Calculated properties

TaGe2 [P6222], +0.75% biaxial strain in the (0001) plane by PBEsol → DOS within ~0.2 eV of EF 0.377 states/eV per atom, energy difference ΔE with respect to the unstrained lattice 1.878 meV atom⁻¹, direction-averaged in-plane stress σip (positive for tension) 2.669 GPa
Ti3Mn3InSb [Amm2], +0.8% biaxial strain in the (001) plane by AM05 (remark: doubtful) → DOS within ~0.2 eV of EF 0.877 states/eV per atom, spin polarization around the Fermi energy -13.21 %, largest local magnetic moment (spin contribution) 2.385 Bohr magnetons
BrOTi, 2D form by PBEsol → DOS within ~0.2 eV of EF 0.509 states/eV per atom
GeSiW [No. 123] by r2SCAN → DOS within ~0.2 eV of EF 0.131 states/eV per atom
Co2Cu [I4/mcm] by PBEsol → DOS within ~0.2 eV of EF 1.116 states/eV per atom, spin polarization around the Fermi energy -70.46 %, largest local magnetic moment (spin contribution) 1.647 Bohr magnetons
fcc Ni, starting from orthorhombic Fmmm by r2SCAN → DOS within ~0.2 eV of EF 1.285 states/eV per atom, average Fermi velocity 3.426 10⁵ m/s, spin polarization around the Fermi energy -77.57 %, shear modulus (VRH average) 107.0 GPa, Hill Young's modulus EH 277.3 GPa, elastic modulus C11 315.9 GPa; vs experimental value: shear modulus 80 GPa, Young's modulus 207 GPa (fcc, average), C11 246.5 GPa (single crystal, 293 K, adiabatic)
W [Fm-3m] by PBEsol → DOS within ~0.2 eV of EF 1.290 states/eV per atom, average Fermi velocity 4.741 10⁵ m/s
HfPt2SeTe5 [P3m1] by LDA → DOS within ~0.2 eV of EF 0.294 states/eV per atom
NiSi4Ti3 [No. 6], under biaxial strain of -4.5% in the (100) plane by PBE → DOS within ~0.2 eV of EF 0.448 states/eV per atom
C2HfSi [No. 25] by r2SCAN → DOS within ~0.2 eV of EF 0.336 states/eV per atom
MoTi [No. 166] by LDA → DOS within ~0.2 eV of EF 1.271 states/eV per atom, average Fermi velocity 4.077 10⁵ m/s
MnFe2Co [Imm2] by optB88-vdW → DOS within ~0.2 eV of EF 1.055 states/eV per atom, average Fermi velocity 2.627 10⁵ m/s, spin polarization around the Fermi energy 26.10 %, largest local magnetic moment (spin contribution) 2.282 Bohr magnetons